First-principles data

At the ωB97M-V//r2SCAN+rVV10 level, SiH3(NMe2) adsorbed on Si(100)-(2×1), with one Cl on each dimer atom (non-dissociative adsorption, θ = 0.85 nm⁻²) (remark: not checked against measurements) shows an adsorption energy (negative if bound) of -0.34 eV. At the r2SCAN+rVV10//rev-vdW-DF2 level, Mo((CH3)3CN)2(N(CH3)2)2 adsorbed on Mo(110) precovered with 4.6 NH per nm² (1.75 nm² cell) (remark: the same calculation in rev-vdW-DF2 missed its lab check on clean surfaces) shows an adsorption energy (negative if bound) of -3.97 eV and a change in adsorption energy from the clean surface (positive if weaker) of 1.30 eV. At the RPBE-D3//r2SCAN+rVV10 level, BCl3 on α-quartz SiO2(0001) with 9.7 geminal silanols per nm² (non-dissociative adsorption, θ = 0.70 nm⁻²) (remark: the same calculation in r2SCAN+rVV10 missed its lab check) shows an adsorption energy (negative if bound) of -0.42 eV. At the RPBE-D3//r2SCAN+rVV10 level, O3 adsorbed on amorphous HfO2 with 6.7 F per nm² (non-dissociative adsorption, θ = 0.84 nm⁻²) (remark: not checked against measurements; the gap nearly closes, so it's sensitive to the cell and method; one small patch, and a learned potential made the glass; the surface is metastable, as it has a lower form) shows an adsorption energy (negative if bound) of -0.47 eV. According to HSE06-D3//r2SCAN+rVV10, TiCl4 adsorbed on the fluorinated m-ZrO2(-111) surface with a surface F density of 18.0 nm⁻² (non-dissociative adsorption, θ = 0.75 nm⁻²) (remark: not checked against measurements; partly dissociated, with a bond stretched by over 18%; the surface is metastable, as it has a lower form; a bond of the surface opens) has an adsorption energy (negative if bound) of -1.21 eV. According to RPA@PBEsol//r2SCAN+rVV10, acetylacetone (enol) adsorbed on β-Si3N4(0001) with 6.0 F and 6.0 NH per nm² (non-dissociative adsorption, θ = 0.67 nm⁻²) (remark: not checked against measurements) has an adsorption energy (negative if bound) of -0.47 eV. According to vdW-DF2, SiH2Cl2 on (1×1)-H/Ru(0001), H at fcc sites (non-dissociative adsorption, θ = 0.99 nm⁻²) (remark: not checked against measurements) has an adsorption energy (negative if bound) of -0.32 eV. At the HSE06-D3//r2SCAN+rVV10 level, H2S adsorbed on the hydroxylated (0001) surface of α-Al2O3, with 15.3 bridging OH groups per nm² (non-dissociative adsorption, θ = 0.73 nm⁻²) (remark: not checked against measurements) shows an adsorption energy (negative if bound) of -0.47 eV.